DFT results

At the ωB97M-V/SMD//B3LYP-D4 level, the aqueous cleavage of the Si-H bond of Si-H on the dimer of a nine-atom cage cut from Si(100) and capped with H (a cluster model of silicon) by HF2⁻ with NH4⁺ (3 further explicit waters, etchant at 1 mol/L, its parts already together, associative path) (remark: this method missed its lab check) shows a gas-phase electronic contribution to the activation free energy at 25 °C of 73.3 kJ mol⁻¹, a ΔΔG‡_solv (continuum model, 25 °C) of -2.3 kJ mol⁻¹, a ZPE correction to the activation free energy at 25 °C of -4.9 kJ mol⁻¹, a thermal enthalpy contribution to ΔG‡ at 25 °C of 3.4 kJ mol⁻¹ and a −TΔS‡ at 25 °C of 48.1 kJ mol⁻¹.